{"formula": "H⁻ + IrO2H⁺ ion-pair channel of gas-phase IrO2H2 under electron impact", "xc": "B2GP-PLYP-D3(BJ)//ωB97X-D3(BJ)", "remark": "not checked against measurements", "thermochemical threshold energy at 0 K [eV]": 11.98}
{"formula": "aqueous cleavage of the Si-O bond of Si(OH)3-OAl(OH)3⁻ (a cluster model of a silicate of Al) by F⁻", "case": "extra explicit waters: 3, etchant: 1 M, mechanism: associative", "xc": "ωB97M-V/SMD//B3LYP-D4", "remark": "this method missed its lab check; continuum solvation is poor at so high a charge; the metal has fewer neighbors than in many solids, so may react far more easily than its film; the metal may hold too few waters; forms with a further bridge, which can be much lower, were left out", "Gibbs energy barrier at 25 °C (largest rise from the reactants or any minimum reached first) [kJ/mol]": 99.9, "log10 of the Eyring rate per bond in s⁻¹ (25 °C, 1 mol/L of etchant)": -4.7}